Computed values

Crystal & Symmetry & System & Method & Remark & Result \\
\hline
Ga3Al3P4As2 & P-4m2, no. 115 & Sn incorporated on the Ga sublattice (SnGa) (next to 4 As), on 1 of 12 sublattice sites & HSE06 & doubtful: it includes the strain energy of another functional's geometry & substitution energy E_sub 1.99 eV \\
Sc4PdNi2Ag & R-3m, no. 166 & neutral Sc-on-Pd antisite defect (ScPd), 32-atom cell, μ_i = μ_i(pure element) & PBEsol & - & formation energy 2.82 eV \\